First-principles data

Within r²SCAN, LiTaO2 (P63/mmc) is found to have a clamped-ion permittivity ε∞ computed with the r2SCAN functional of 7.33.

The (11-1) surface of SrMg9In3 (C2/m) was studied in r²SCAN (remark: on the second side of (11−1), next to Mg and Sr), where its energy of dissociatively adsorbed H2 with adjacent fragments, using the r²SCAN functional equals -0.55 eV.

InSbSe3 (Cmc21) was studied in r2SCAN+rVV10, where its net magnetization equals 0.00 μ_B/atom.

NaRhSe2 (P-3m1) was studied in r2SCAN+rVV10, where its net magnetization equals 0.00 μ_B/atom.

Within r²SCAN, La3Pt4Zn4 (Immm) is found to have a ρ_calc of 10.79 g/cm³, a decomposition energy ΔEd (compound minus competing phases) of -20 meV atom⁻¹, a cohesive energy of the solid of 4.64 eV per atom and a D(EF) of 0.49 per eV per atom.

O25Ta9V (I-4) was studied in r²SCAN, where its ΔHf equals -3.05 eV per atom.

BaLiSb (P63/mmc) was studied in r2SCAN+rVV10, where its ΔHf equals -1.15 eV per atom.

Within r²SCAN, LiTi2Al3 (P4/mmm) is found to have a net magnetization of 0.00 μ_B/atom.